compound; case; method; remark; reaction energy with each species adsorbed separately [eV]
Al–Cl bond cleavage in Al(acac)Cl* giving Al(acac)* + Cl* on CoAl(110) with Al/Co termination; acac: acetylacetonate; optB88-vdW//rev-vdW-DF2; "this method puts whole depositions too far uphill; the program warned about an electronic state"; 0.16